{"formula": "FeRhS4", "sg": "P21/c, No. 14", "case": "(010) surface plane, 5.5 Å film", "xc": "HSE06", "electronic density of states near the Fermi level (within about 0.2 eV) [states/eV per atom]": 0.455}
{"formula": "La2SeSTe4", "sg": "Amm2, No. 38", "case": "atomically thin sheet, 2 layers", "xc": "rVV10", "electronic density of states near the Fermi level (within about 0.2 eV) [states/eV per atom]": 0.190}
{"formula": "MoPd5", "sg": "Cmmm, No. 65", "case": "(010) surface plane, 11.6 Å film", "xc": "PBEsol", "electronic density of states near the Fermi level (within about 0.2 eV) [states/eV per atom]": 0.958}
{"formula": "Ge3Te4", "sg": "C2/m", "case": "(110) surface, 11.4 Å film", "xc": "GAM", "electronic density of states near the Fermi level (within about 0.2 eV) [states/eV per atom]": 0.374}
{"formula": "PtNi2", "sg": "Cmcm", "case": "(001) surface, 9.2 Å film", "xc": "HSE06", "remark": "doubtful: the cells may be in different spin or electronic states, so their differences needn't come from the stated change", "electronic density of states near the Fermi level (within about 0.2 eV) [states/eV per atom]": 0.263, "spin polarization near EF [%]": -9.87, "maximum local spin moment [μ_B]": 1.238}
{"formula": "ZrPd2Au", "sg": "I4/mmm, No. 139", "xc": "PBEsol", "electronic density of states near the Fermi level (within about 0.2 eV) [states/eV per atom]": 0.327, "average Fermi velocity [10⁵ m/s]": 5.875, "Hill-averaged shear modulus GH [GPa]": 76.65, "Hill-averaged Young's modulus [GPa]": 202.6, "elastic tensor component C11 [GPa]": 254.9, "elastic tensor component C12 [GPa]": 163.4}
{"formula": "Sc4PtNi2Au", "sg": "R-3m, No. 166", "xc": "r²SCAN+rVV10", "electronic density of states near the Fermi level (within about 0.2 eV) [states/eV per atom]": 0.613}
{"formula": "Zr4RhGa", "sg": "I422, No. 97", "xc": "OFR2", "electronic density of states near the Fermi level (within about 0.2 eV) [states/eV per atom]": 0.868}
{"formula": "SrCaNiZn", "sg": "R3m", "case": "(11-20) surface, 8.3 Å film", "xc": "r²SCAN+rVV10", "remark": "doubtful", "electronic density of states near the Fermi level (within about 0.2 eV) [states/eV per atom]": 0.534}
{"formula": "ScTiSi", "sg": "P4/nmm, No. 129", "case": "(001) surface plane, 14.3 Å film", "xc": "r2SCAN", "electronic density of states near the Fermi level (within about 0.2 eV) [states/eV per atom]": 0.768}
{"formula": "RhAgTe4", "sg": "P2/m, No. 10", "case": "(100) surface plane, 5.1 Å film", "xc": "PBEsol", "electronic density of states near the Fermi level (within about 0.2 eV) [states/eV per atom]": 0.742}
{"formula": "Cu3SbTe4", "sg": "I-42m, No. 121", "case": "(100) surface plane, 6.0 Å film", "xc": "HSE06", "electronic density of states near the Fermi level (within about 0.2 eV) [states/eV per atom]": 0.335}
{"formula": "Sc2NO", "sg": "C2/c, No. 15", "case": "(001) surface plane, 11.1 Å film", "xc": "r²SCAN+D3(BJ)", "electronic density of states near the Fermi level (within about 0.2 eV) [states/eV per atom]": 0.313}
{"formula": "Zr2Ge", "sg": "P-62m, No. 189", "case": "(10-10) surface plane, 12.8 Å film", "xc": "PBEsol", "electronic density of states near the Fermi level (within about 0.2 eV) [states/eV per atom]": 0.928}
{"formula": "Fe3Ir8", "sg": "C2/m, No. 12", "case": "(100) surface plane, 8.1 Å film", "xc": "HISS", "electronic density of states near the Fermi level (within about 0.2 eV) [states/eV per atom]": 0.480, "spin polarization near EF [%]": 2.38, "maximum local spin moment [μ_B]": 3.667}
{"formula": "Nb2MnPd", "sg": "P4/mmm, No. 123", "case": "(110) surface plane, 8.1 Å film", "xc": "PBEsol", "electronic density of states near the Fermi level (within about 0.2 eV) [states/eV per atom]": 0.858}